{"formula": "coincidence interface of Ru(0001) with Si-terminated 3C-SiC(111)", "case": "4:3 heterointerface supercell, azimuthal angle 30°, misfit strain of 1.4% and 1.4% accommodated in SiC", "xc": "r2SCAN+rVV10", "remark": "the same calculation in r2SCAN missed its lab check; an idealized interface", "work of adhesion [J/m²]": 4.69}
{"formula": "gas-phase dissociative electron attachment e⁻ + Al(NMe2)3 → Al(NMe2)2⁻ + NMe2", "xc": "ωB97M-V//ωB97X-D3(BJ)", "remark": "not checked against measurements", "thermochemical threshold energy at 0 K [eV]": 2.79}
{"formula": "freestanding (011)-oriented HfO2 thin film 8 cation layers thick, cut from the ferroelectric orthorhombic Pca2_1 phase", "case": "slab at +3% equibiaxial strain, polar axis along [001], coverage of 1 OH⁻ (positive face) and 1 H⁺ (negative face) per 39 Å²", "xc": "r2SCAN+rVV10", "remark": "not checked against measurements; rough, as the bare film leaves this phase", "energy change from the bare film (per pair of charges put on the faces, taking up H2O, negative if favorable) [eV]": -1.497}
{"formula": "NiSi2 (nickel disilicide)", "sg": "Fm-3m", "case": "slip by [100] on (001), interlayer gap 1.39 Å at the cut, equibiaxial compressive strain of 2% within the slip plane", "xc": "RPBE on r2SCAN geometries", "remark": "not checked against measurements", "unstable stacking fault energy (also relaxed sideways) [mJ/m²]": 1424}
{"formula": "c-C(CH2CH3)CH2CH2CHCH on IrAl(110) with mixed Al/Ir termination", "xc": "rev-vdW-DF2", "shortest bond from adsorbate C to surface Ir [Å]": 2.21, "longest C-C bond length within the adsorbate [Å]": 1.56}
{"formula": "α-cristobalite SiO2(101) with 4.9 single Si-OH groups per nm²", "case": "reaction O-Hf(NEtMe)3* + tBuOH → O-Hf(NEtMe)2(OtBu)* + HNEtMe (co-reactant's ligand exchange; following O-H* + Hf(NEtMe)4 → O-Hf(NEtMe)3* + HNEtMe; the grafted Hf is bonded to one O and one OH of the surface), 1.63 nm² surface cell", "xc": "ωB97M-V//r2SCAN+rVV10", "remark": "r2SCAN+rVV10 missed its lab check on barriers; a higher saddle may lie on the way; a lower path may exist", "activation barrier (from the adsorbed state) [eV]": 0.76, "transition-state energy (relative to the separated reactants) [eV]": -0.15, "reverse barrier (from the adsorbed products) [eV]": 1.21, "overall barrier (largest rise from any state to a later one, desorption included) [eV]": 0.85}
{"formula": "bare CoSi2(111), ending in a Si-Co-Si trilayer", "case": "O atom (bonded to N, and to Si of the surface) of intact adsorbed Co(CO)3(NO), coverage 0.91 per nm²", "xc": "r2SCAN ΔSCF on r2SCAN+rVV10 geometries", "remark": "not checked against measurements; at best metastable, as a reacted form is lower", "core-level O 1s binding-energy shift (relative to O bonded to N in gaseous Co(CO)3(NO), after adding the adsorbate-free surface's work function) [eV]": -4.04, "initial-state part of the O 1s shift (relative to O bonded to N in gaseous Co(CO)3(NO), after adding the adsorbate-free surface's work function) [eV]": -1.69, "final-state (screening) part of the O 1s shift (relative to O bonded to N in gaseous Co(CO)3(NO), after adding the adsorbate-free surface's work function) [eV]": -2.35}
{"formula": "N_O in amorphous In-Ga-Zn-O (In:Ga:Zn = 4:2:3)", "case": "O site, original bond lengths 1.85 Å (Ga), 1.87 Å (Zn), 2.14 Å (In)", "xc": "DFT-r2SCAN", "remark": "a learned potential made the glass; not checked against measurements, and a related check on crystals missed; a single hole may be bound too weakly; one site in one model", "transition level below conduction band (+1/0) [eV]": 0.76, "transition level below conduction band (0/-1) [eV]": 0.38, "transition level above valence band (+1/0) [eV]": 0.24, "transition level above valence band (0/-1) [eV]": 0.62}
{"formula": "adsorbed InCl3 on amorphous InGaZnO4 at an OH coverage of 6.9 groups per nm²", "case": "associative (non-dissociative) adsorption at 0.86 nm⁻²", "xc": "r2SCAN+rVV10", "remark": "not checked against measurements; partly dissociated, with a bond stretched by over 18%; one small patch, and a learned potential made the glass; counts from the monomer, though the vapour can be largely dimers; the surface is metastable, as it has a lower form; a bond of the surface opens", "adsorption energy (negative if bound) [eV]": -2.97}
{"formula": "interstitial H in amorphous Ga-Zn oxide (Ga:Zn = 2:1)", "xc": "DFT-HSE06", "remark": "a learned potential made the glass; not checked against measurements; the RPA puts such levels lower in energy", "standard deviation over samples of the transition level (+1/-1, between each charge's most stable site, counting only the hydride at -1) [eV]": 0.22, "standard deviation over samples of the transition level (+1/-1, between each charge's most stable site) [eV]": 0.17}
{"formula": "Cl substituting for Al at the Σ5 (210)[001] symmetric tilt grain boundary in L1_2-Al3Sc", "case": "solute on the Al site 0.9 Å away from the interface plane, boundary area of 1.12 nm² per solute atom", "xc": "DFT-r2SCAN", "remark": "not checked against measurements", "segregation energy from a substitutional site in bulk Al3Sc (negative if bound) [eV]": -1.41}
{"formula": "a 4-atom Sn cluster on bare β-Mo2N(001)", "case": "unreacted with the surface", "xc": "RPBE", "remark": "the same calculation in r2SCAN+rVV10 missed its lab check", "energy of the heaped or upright form less the flat-lying form [eV]": 0.68}
{"formula": "MgCp2 adsorbed on bare θ-TaN(0001), ending in Ta", "case": "associative (non-dissociative) adsorption at 1.12 nm⁻²", "xc": "vdW-DF2", "remark": "partly dissociated, with a bond stretched by over 18%; the surface is metastable, as it has a lower form; at best metastable, as a reacted form is lower in r2SCAN+rVV10", "shortest bond from adsorbate Mg to surface Ta [Å]": 2.89}
{"formula": "ion-pair production in the gas phase (e + NiCl2(OH2) → H2O⁺ + NiCl2⁻ + e)", "xc": "CCSD(T)//ωB97X-D3(BJ)", "remark": "not checked against measurements", "thermochemical threshold energy at 0 K [eV]": 10.28}
{"formula": "gas-phase dissociative electron attachment e⁻ + NiCp(allyl) → Ni(allyl)⁻ + Cp", "xc": "PBE0-D3(BJ)//ωB97X-D3(BJ)", "remark": "not checked against measurements", "thermochemical threshold energy at 0 K [eV]": 3.04}
{"formula": "Si(111) surface with each topmost Si atom bonded to one H atom", "case": "etch step (*Si)3Si• + CH3Cl(g) → (*Si)3SiCl + CH3(g) (the dangling bond taking Cl from CH3Cl), 1.15 nm² surface cell", "xc": "HSE06-D3(BJ)//r2SCAN+rVV10", "remark": "this method missed its lab check on barriers; semilocal DFT tends to lower or remove radicals' barriers", "activation barrier (from the adsorbed state) [eV]": 0.44, "transition-state energy (relative to the separated reactants) [eV]": 0.19, "reverse barrier (from the adsorbed products) [eV]": 0.74, "overall barrier (largest rise from any state to a later one, desorption included) [eV]": 0.44}
{"formula": "SiH2N(CH3)2/Mo(321)", "xc": "rev-vdW-DF2", "shortest bond from adsorbate N to surface Mo [Å]": 2.45, "shortest bond from adsorbate Si to surface Mo [Å]": 2.47, "shortest bond from adsorbate H to surface Mo [Å]": 1.89, "longest C-N bond length within the adsorbate [Å]": 1.48, "N-Si bond length within the adsorbate [Å]": 1.85, "longest Si-H bond length within the adsorbate [Å]": 1.68}
{"formula": "reaction Ti(N(CH3)2)2(NH)Cl* → Ti(N(CH3)2)2NCl* + H* on N/Ti-terminated TiN(100)", "xc": "harmonic transition-state theory on RPBE//rev-vdW-DF2", "log10 of the forward rate constant in s⁻¹ (200 °C)": -3.7, "log10 of the forward rate constant in s⁻¹ (300 °C)": -0.8, "log10 of the forward rate constant in s⁻¹ (400 °C)": 1.2, "log10 of the backward rate constant in s⁻¹ (300 °C, per site at unit coverages)": 5.6}
{"formula": "amorphous TiO2 with 4.1 OH per 100 Å² of surface", "case": "reaction MoCl5 → MoCl4* + Cl* at a full inhibitor layer of bis(dimethylamino)dimethylsilane (bound by SiMe2(NMe2)2 + H* → SiC4H12N* + C2H7N; 2.0 per nm²), 1.46 nm² supercell", "xc": "r2SCAN+rVV10", "remark": "one patch of a glass that a learned potential made", "Bader charge of the reacting Ti atom at the transition state [e]": 2.27, "Bader charge of the reacting O atom at the transition state [e]": -1.24, "Bader charge of the reacting Mo atom at the transition state [e]": 2.11, "Bader charge of the reacting Cl atom at the transition state [e]": -0.56}
{"formula": "BaPd", "sg": "Cmcm", "case": "r2SCAN-optimized geometry with lattice parameters a < c < b", "xc": "r2SCAN + spin-orbit coupling", "ballistic conductance per area (across the (111) plane) [×10¹⁵ S/m²]": 0.0785}
{"formula": "gas-phase reaction Ru(EtCp)2 + Si(OH)(NH2)3 → Ru(OSi(NH2)3)(EtCp) + EtCpH", "case": "second reactant: a molecular model of a silanol on nitride; surface modeled: silicon nitride; EtCpH: 1-ethylcyclopentadiene", "xc": "r2SCAN-D4//ωB97X-D3(BJ)", "remark": "not checked against measurements; the new group bends back onto the metal, which a surface may not allow", "reaction enthalpy at 298 K [kJ/mol]": 188.6}
{"formula": "O2 on Se's site in free-standing monolayer 1T-ZrSe2", "xc": "r2SCAN+rVV10", "remark": "depends on the cell's size; the same atoms are lower as another defect; a lower bound, as the guest's own compounds aren't counted; not checked against measurements", "formation energy when neutral (Zr-rich, with O from O2 gas) [eV]": -6.73, "formation energy when neutral (Se-rich, with O from O2 gas) [eV]": -4.49}
{"formula": "Ne–Lu pair (neutral atoms, isolated)", "case": "collision treated classically, repulsive wall only, lowest state found, as a function of relative translational energy", "xc": "scalar-relativistic LDA", "remark": "not checked against measurements", "momentum-transfer cross section (at 100 eV) [Å²]": 3.21, "momentum-transfer cross section (at 300 eV) [Å²]": 1.90, "momentum-transfer cross section (at 1000 eV) [Å²]": 1.00, "momentum-transfer cross section (at 3000 eV) [Å²]": 0.499}
{"formula": "beta-Si3N4", "sg": "P63/m", "case": "Pt on Si's site, in its lowest form at each charge", "xc": "DFT-r2SCAN", "remark": "the supercell may bias an open shell's anisotropy; not checked against measurements", "lowest principal value of the elastic dipole (positive if it expands the crystal) (charge +1, Fermi level at the valence band top) [eV]": 1.8, "middle principal value of the elastic dipole (positive if it expands the crystal) (charge +1, Fermi level at the valence band top) [eV]": 10.1, "highest principal value of the elastic dipole (positive if it expands the crystal) (charge +1, Fermi level at the valence band top) [eV]": 19.0}
{"formula": "Ge-Si bond breaking by F⁻(aq) in SiGe modeled as a Ge(SiH3)3-SiH3 cluster", "case": "3 more waters included explicitly, 1 mol dm⁻³ etchant, proceeds directly with no adduct", "xc": "r2SCAN-D4/SMD//B3LYP-D4", "remark": "this method missed its lab check", "Gibbs energy of the reactant complex relative to the separated reactants (25 °C) [kJ/mol]": 34.8, "Gibbs energy of the first transition state relative to the separated reactants (Ge-F forms and Ge-Si breaks, 25 °C) [kJ/mol]": 185.3, "Gibbs energy of the intermediate relative to the separated reactants (with the bond broken and a new group on the center, 25 °C) [kJ/mol]": 180.8, "Gibbs energy of the second transition state relative to the separated reactants (Ge-O forms and H transfer, 25 °C) [kJ/mol]": 178.0, "Gibbs energy of the product complex relative to the separated reactants (25 °C) [kJ/mol]": 74.4}
{"formula": "aqueous cleavage of the Si-N bond of Si(NH2)2-NH in the ring Si(NH2)2NH(SiH2NH) (a cluster model of silicon nitride) by water", "case": "associative route in pure H₂O, 3 explicit waters in addition to the reactants", "xc": "PBE0-D3(BJ)/SMD//B3LYP-D4", "remark": "this method missed its lab check; ωB97M-V's Si-N barriers are far below those from measured etch rates", "Gibbs energy barrier at 25 °C (largest rise from the reactants or any minimum reached first) [kJ/mol]": 66.5, "log10 of the Eyring rate per bond in s⁻¹ (25 °C, in pure water)": 1.1}
{"formula": "homoatomic Ir adatoms on the iridium (111) surface", "case": "surface cell area 1.03 nm²", "xc": "rev-vdW-DF2", "work function (1.0 per nm²) [eV]": 5.27, "mean Bader charge per adsorbate (1.0 per nm²) [e]": -0.06, "work function (15.5 per nm²) [eV]": 5.73, "mean Bader charge per adsorbate (15.5 per nm²) [e]": -0.06}
{"formula": "aqueous cleavage of the Si-N bond of Si(NH2)3-NHSiH3 (a cluster model of silicon nitride) by acetic acid", "case": "3 additional explicit H₂O, etchant at 1 mol L⁻¹, associative reaction path", "xc": "LC-ωPBE-D3(BJ)/SMD//B3LYP-D4", "remark": "this method missed its lab check", "Gibbs energy of the third intermediate relative to the separated reactants (adduct, 25 °C) [kJ/mol]": -23.2, "Gibbs energy of the fourth intermediate relative to the separated reactants (adduct, 25 °C) [kJ/mol]": 21.3, "Gibbs energy of the fifth intermediate relative to the separated reactants (adduct, 25 °C) [kJ/mol]": 8.0, "Gibbs energy of the sixth transition state relative to the separated reactants (Si-N breaks, 25 °C) [kJ/mol]": 22.0, "Gibbs energy of the product complex relative to the separated reactants (25 °C) [kJ/mol]": -48.1}
{"formula": "gas-phase ligand exchange between MoOCl4 and SiH2I2 to form MoOCl3I and SiH2ClI", "xc": "r2SCAN-D4//ωB97X-D3(BJ)", "remark": "not checked against measurements", "activation enthalpy at 298 K (from separated reactants, singlet path) [kJ/mol]": 75.5}
{"formula": "alpha-tin monoxide", "case": "Zr at the Sn position (ZrSn)", "xc": "DD-RSH-CAM", "remark": "a charge may not be stable; a further charge may be stable; this method missed its lab check", "highest stable charge [e]": 2, "lowest stable charge [e]": 0.00}
{"formula": "amorphous In-Ga-Zn-O (In:Ga:Zn = 5:1:3)", "case": "Zn atom (neighbours O at 1.96, 2.09, 2.22 and 2.29 Å; H at 1.68 Å; nearest metal Zn at 2.70 Å; 1.68 Å from the defect) at interstitial H (charge -1; as H on metal; nearest metals Zn at 1.7 Å, Zn at 1.8 Å, Zn at 1.9 Å, In at 3.3 Å and In at 3.3 Å)", "xc": "LAK on r2SCAN geometries", "remark": "such values missed their lab check; a learned potential made the glass; usually not the lowest form at this charge", "quadrupole coupling C_Q of ⁶⁷Zn [MHz]": 33.2, "field-gradient asymmetry η": 0.64}
{"formula": "clean Ru(0001)", "case": "C atom (in C9H15Pt; bonded to H, 2 C and Pt, and to Ru of the surface; C-C 1.46 to 1.48 Å, C-Pt 2.41 Å, C-surface Ru 2.32 Å; one of 2 alike) of the adsorbed product of the step Pt(MeCp)Me3 → C9H15Pt* + H* (Pt(MeCp)Me3 dissociates at a C-H bond of the ring's methyl), at a coverage of 0.99/nm²", "xc": "PBEsol ΔSCF on r2SCAN+rVV10 geometries", "remark": "its lab check passed, but had no case like this; the product may have lower forms", "core-level C 1s binding energy (from the Fermi level, calibrated to one measured line) [eV]": 285.08}